At the SCAN level, In4AlN5 in Imm2 (remark: doubtful: it includes the strain energy of another functional's geometry) shows an enthalpy of formation of -0.34 eV per atom.
According to optB88-vdW, CdHg<sub>5</sub>Se<sub>2</sub>Te<sub>4</sub> in Cm, No. 8 has a computed band-gap energy of 0.00 eV.
At the RPA@r2SCAN level, W2GaC in P63/mmc shows an enthalpy of formation of 0.05 eV per atom.
According to vdW-DF-C09, IrAsO<sub>4</sub> in I4<sub>1</sub>md, No. 109 has a density of states within about 0.4 eV of the Fermi energy of 0.384 states/eV per atom, a spin polarisation in the vicinity of the Fermi level of -4.57 % and a largest single-site spin moment (m<sub>max</sub>) of 0.103 μB.
According to DFT (LDA), ZnMoN<sub>2</sub> in P6<sub>3</sub>/mmc, No. 194 (ε<sub>biax</sub> = +1% in the (0001) plane, all other strains zero) has an E<sub>strain</sub> of 4.459 meV per atom and a mean in-plane stress (negative in compression) of 7.301 GPa.
According to PET-MAD-S 1.6 (machine-learned potential), Hf<sub>4</sub>InPC<sub>2</sub> in P-6m2, No. 187 (remark: without LO-TO splitting) has an ω<sub>max</sub>(Γ) of 550 cm^-1.
At the DFT (PBEsol) level, Sc2MoGa5 in I4mm shows an elastic constant C<sub>33</sub> of 191.0 GPa, an elastic constant C<sub>44</sub> of 55.18 GPa and a VRH Poisson's ratio of 0.327.
According to hybrid DFT (HSE06), Zr<sub>2</sub>NiSb in Amm2, No. 38 (remark: without LO-TO splitting) has an ω<sub>max</sub>(Γ) of 239 cm^-1.
According to hybrid DFT (HSE06), Ra<sub>2</sub>AuInO<sub>4</sub> in P4/mmm, No. 123 (remark: without LO-TO splitting) has an ω<sub>max</sub>(Γ) of 643 cm^-1.
According to DFT (PBEsol), ordered MgZnSn<sub>0.5</sub>Si<sub>0.5</sub>O<sub>4</sub> in C2/m, No. 12 has an enthalpy of formation of -2.17 eV per atom.
At the TM level, Hf<sub>2</sub>SiB<sub>6</sub> in P6/mmm, No. 191 shows a density of states within about 0.2 eV of the Fermi energy of 0.202 states/eV per atom.
According to DFT (PBEsol), AgF2 in P21/c (+1% biaxial strain in the (001) plane, other dimensions held) (remark: without LO-TO splitting) has an ω<sub>max</sub>(Γ) of 461 cm^-1.
According to HSE12s, Ti<sub>4</sub>AsN<sub>2</sub>S in P-6m2, No. 187 has an atomic volume of 12.2 Å^3/atom.
At the WC level, Y<sub>3</sub>PdHg<sub>2</sub> in P-3m1, No. 164 shows a density of states within about 0.2 eV of the Fermi energy of 0.595 states/eV per atom.
At the vdW-DF-cx level, Ge2SiC in P3m1 shows a computed band-gap energy of 0.00 eV.
At the PET-MAD-S 1.6 (machine-learned potential) level, dipotassium diselenide in P-6m2, No. 187 shows a mean phonon thermal conductivity κ<sub>ph</sub> at a temperature of 300 K of 0.858 W/m-K, a κ<sub>lat</sub> ⊥ c at 300 K of 0.974 W/m-K, a c-axis κ<sub>lat</sub> at 300 K of 0.625 W/m-K and an average lattice thermal conductivity of the isotopically pure crystal at 300 K of 0.865 W/m-K.